First-principles data

Sc2Zr2N3, (001)-oriented film, about 11 Å thick (on the ordered crystal's own axes), with Ti for the outermost Zr; DFT-HSE06; DOS within ~0.2 eV of E_F: 0.285 states/eV per atom; spin polarization around the Fermi energy: 24.06 %; largest atomic spin magnetic moment: 0.646 μ_B
SrAu4ZnIn, (100) film, about 7 Å thick, with Ag for the outermost Au; HISS; DOS within ~0.2 eV of E_F: 0.290 states/eV per atom
MnPt5 (space group Cmmm, orthorhombic); MGGAC; DOS within ~0.2 eV of E_F: 0.660 states/eV per atom; spin polarization around the Fermi energy: 24.41 %; largest atomic spin magnetic moment: 4.102 μ_B
AgAl3(1 1 0) (space group P4/nmm, tetragonal), 6.1 Å film; optB86b-vdW; DOS within ~0.2 eV of E_F: 0.444 states/eV per atom